{"compound": "Mo2Ni", "space_group": "I4/mcm, no. 140", "system": "(101) surface plane, 3.7-Å-thick slab", "method": "r2SCAN", "avg. NN distance rNN [angstrom]": 2.367, "slab thickness d between the centres of the outermost atoms [angstrom]": 2.042, "separation of the closest pair of atoms [angstrom]": 2.299}
{"compound": "LiRaFeF6", "space_group": "P312, no. 149", "system": "(11-20) surface plane, 10.6-Å-thick slab", "method": "HSE06", "avg. NN distance rNN [angstrom]": 1.968, "slab thickness d between the centres of the outermost atoms [angstrom]": 10.24, "separation of the closest pair of atoms [angstrom]": 1.763}